Computed values

Formula & Space group & System & Functional & Remark & Result & observed \\
\hline
rock-salt mercuric sulfide & - & - & WC & doubtful: it includes the strain energy of another functional's geometry & formation energy -0.1 eV per atom & HgS (red, P3121): formation enthalpy -13.9 kcal/mol (298 K) \\
trigonal ordered ZnS$_{0.5}$Se$_{0.5}$ & No. 156 & +1.5% (0001) biaxial strain & PBEsol+D3(BJ)+SOC & - & computed E$_{gap}$ 1.3 eV & - \\
wurtzite aluminum nitride & No. 186 & -0.75% (0001) biaxial strain & DFT-PBEsol & - & lowest Γ-point phonon frequency excluding acoustic modes (imaginary reported as negative) 231.3 cm-1; ⟨ε$_∞$⟩ 4.565 & unstrained AlN (P63mc): electronic permittivity 4.6 \\
monoclinic BiSbSe$_2$Br$_2$ & No. 11 & - & PBE+D3 & - & volume 31 Å^3/atom & - \\